rhombohedral CsPd3Te2 in R-3m, rhombohedral by r2SCAN+rVV10 -> density 5.57 g cm⁻³, energy above the convex hull of competing phases 373 meV per atom, cohesive energy 3.40 eV per atom, N(E_F) 0.42 per eV per atom
TbCo2As2 in I4/mmm by r2SCAN -> density 9.03 g cm⁻³, energy above the convex hull of competing phases 87 meV per atom, N(E_F) 0.33 per eV per atom